Computed values

HSE06 gives orthorhombic Mg2CdS2Se [Cmc21] a cell volume per atom of 25 Å³/atom.
HSE06 predicts that the (101) surface of GdFe2B2 [I4/mmm] (13.4 Å film) has an electronic density of states near the Fermi level (within about 0.2 eV) of 0.279 states/eV per atom, a spin polarisation of the electronic states near the Fermi level of 26.09 % and a largest atomic spin magnetic moment of 7.051 μB.
PBEsol predicts that orthorhombic Ag5In2Sn [Pmmm] (remark: doubtful: the k-mesh, or the interpolation on it, may be too coarse) has an electronic density of states near the Fermi level (within about 0.4 eV) of 0.327 states/eV per atom.
r2SCAN predicts that orthorhombic Sn2OFBr(110) [Cmme] (7.7 Å slab) has a computed minimum direct band gap of 2.119 eV.
SevenNet-0 (machine-learned potential) gives MnPtCuAl [F-43m] a cell volume per atom of 14 Å³/atom.
r2SCAN+rVV10 gives hexagonal ZrCoC(10-10) [P-62m] (10.3 Å slab) a magnetic moment per atom of 0.3 Bohr magnetons per atom.
SevenNet-0 (machine-learned potential) predicts that Zn2SnPbAs2Sb2 [C2] (remark: doubtful: it relaxed to a cell whose proportions differ from the given one's by over 8%) has an elastic Debye temperature θD of 144.0 K.
r2SCAN gives Br_Se (next to 3 Pt) in rhombohedral Pt3NiSe8 [R-3m] (1 in every 32 substituted) an electronic density of states near the Fermi level (within about 0.4 eV) of 0.247 states/eV per atom.
PBEsol predicts that orthorhombic RbCu2I3(100) [Pnma] (13.9 Å slab) has a computed minimum direct band gap of 2.236 eV.
BEEF-vdW gives a neutral Au vacancy in AuCuSi [F-43m] (24-atom cell, from the pure elements) (remark: doubtful: it includes the strain energy of another functional's geometry) a formation energy E_f of 0.5 eV.
HSE12s gives hexagonal Sr2CoCuP2(11-20) [P-6m2] (7.8 Å slab) (remark: doubtful: it includes the strain energy of another functional's geometry) a specific surface energy of 0.4 J m-2.
HSE06 predicts that Pb_Sb in hexagonal Y5Sb3 [P63/mcm] (1 in every 12 substituted) has an electronic density of states near the Fermi level (within about 0.4 eV) of 0.618 states/eV per atom.
MS2 gives D03 WTa3 [Fm-3m] an electronic density of states near the Fermi level (within about 0.4 eV) of 1.022 states/eV per atom.
PET-OMAD-S (machine-learned potential) gives trigonal GaB3N3P(11-20) [P3m1] (4.3 Å slab) a specific surface energy of 0.9 J m-2.
r2SCAN+rVV10 predicts that the (11-20) surface of Ni2AuSn4 [R-3m] (10.5 Å film) has a work function of 4.6 eV.
PBEsol predicts that monoclinic Mg4AuCu2Ga [C2/m] has a cell volume per atom of 16 Å³/atom.
HSE06 predicts that monoclinic Ca2Ni3O8(110) [C2/m] (5.0 Å slab) has a computed energy band gap of 2.0 eV.
rev-vdW-DF2 predicts that Zr_Ti^× (site 1 of 3) in monoclinic Zr2Ti3NbN6 [Pm] (calculated in a cell of 24 atoms) has an electronic density of states near the Fermi level (within about 0.4 eV) of 0.376 states/eV per atom.
PET-OMat-S (machine-learned potential) gives cubic BaZn [Pm-3m] a ΔEf of -0.2 eV per atom.
HSE06 gives the (0001) surface of Ba3Sr3Ca [P63/m] (13.7 Å film) (remark: doubtful: it includes the strain energy of another functional's geometry) a specific surface energy of 0.3 J m-2.
TPSSh gives Hg_Cd^× (site 7 of 7) in trigonal ordered Cd0.875Hg0.125S [P3m1] (calculated in a cell of 48 atoms) a computed largest spacing between adjacent energy levels near the Fermi level of 1.451 eV and a computed HOMO-LUMO gap of 1.451 eV.
LDA predicts that Ta substituting for Hf (3-fold site) in Hf4BiAsP2 [P-6m2] (1 in 16) (remark: doubtful: it includes the strain energy of another functional's geometry) has a substitutional energy of 1.2 eV.
r2SCAN+rVV10 gives H_i^× in tetragonal ordered In0.8Ga0.2P [I-4] (30-site supercell, all Δμ = 0 relative to the elemental phases) (remark: doubtful: it includes the strain energy of another functional's geometry) a formation energy E_f of 2.0 eV.
r2SCAN gives Y3Zn2Si4 [C2/m] a unit-cell edge length a of 10.70 Å, a cell length b of 4.070 Å, a lattice parameter c of 8.050 Å, a theoretical density of 4.912 g/cc, a mean nearest-neighbour (NN) spacing of 2.568 Å and a cell angle beta (conventional cell) of 100.4 °.